SrH2O (space group P4/nmm); DFT (r2SCAN); K_0 57 GPa
double perovskite MoMgBa2O6; DFT (r2SCAN); K_0 135 GPa
Co3Fe5 (space group Im-3m); DFT (PBEsol); K_0 223 GPa
scandium tellurate (Sc2TeO6) (space group P321); DFT (r2SCAN); K_0 168 GPa
half-Heusler yttrium platinum bismuthide; DFT (r2SCAN); K_0 97 GPa
Sr3Ga2O6 (space group I4/mmm); r2SCAN+rVV10; K_0 130 GPa
In2MnI8 (space group C2/c); r2SCAN+U+rVV10; K_0 12 GPa
V4Si4O13 (space group P-1); r2SCAN+U+rVV10; K_0 129 GPa
Ag3Ti (space group P4/nmm); DFT (r2SCAN); K_0 108 GPa
Ag3Cs3Sb2 (space group R-3m); r2SCAN+rVV10; K_0 20 GPa
U2AsN2 (space group P-3m1); DFT (r2SCAN); K_0 132 GPa
ErCsSe2 (space group R-3m); r2SCAN+rVV10; K_0 42 GPa
SnGe7Te8 (space group Fm-3m); r2SCAN+rVV10; K_0 54 GPa
AlSI (space group P2_1/c); DFT (r2SCAN); K_0 12 GPa
Al2YN3 (space group Cmc2_1); DFT (r2SCAN); K_0 176 GPa
TeSe3O9 (space group Cc); DFT (r2SCAN); K_0 22 GPa
Ir2EuSi2 (space group I4/mmm); DFT (r2SCAN); K_0 144 GPa
Ruddlesden-Popper barium orthoplumbate (space group I4/mmm); r2SCAN+rVV10; K_0 102 GPa
Rh2CuO4 (space group I4_1/amd); DFT (r2SCAN); K_0 176 GPa
AgBa2O2Cl (space group R-3m); r2SCAN+rVV10; K_0 50 GPa
Ti3ZrC2 (space group R-3m); DFT (r2SCAN); K_0 142 GPa
YPt3Ge (space group P4mm); DFT (r2SCAN); K_0 132 GPa
Ag8Pt (space group I4/mmm); DFT (r2SCAN); K_0 117 GPa
InTl2LiF6 (space group Fm-3m); DFT (r2SCAN); K_0 51 GPa
lutetium niobate (LuNbO4) (space group P4/mmm); DFT (r2SCAN); K_0 248 GPa
Ni4Fe (space group P4/mmm); DFT (r2SCAN); K_0 212 GPa
V2Mg2CuO8 (space group P2_1/c); r2SCAN+U; K_0 114 GPa
ScCoGa4 (space group Cmcm); DFT (r2SCAN); K_0 106 GPa
AlTi2Si3 (space group Amm2); DFT (r2SCAN); K_0 133 GPa
xanthiosite (Ni3(AsO4)2) (space group P21/c); r2SCAN+U; K_0 135 GPa
Sc4AsS3 (space group R-3m); r2SCAN+rVV10; K_0 103 GPa
B2 FeRh (space group Pm-3m); DFT (r2SCAN); K_0 216 GPa